We ran r2SCAN meta-GGA on Sc substituting for Y in YCoSi in P4/nmm (1 in 8) (remark: doubtful: the cells may be in different spin or electronic states, so their differences needn't come from the stated change) and found that its substitutional energy is -0.10 eV.
We ran GGA-PBEsol on substitutional As on the O site in RuLaBa2O6 in R-3 (1/18 substitution) (remark: not the ground state) and found that its substitutional energy is 4.83 eV.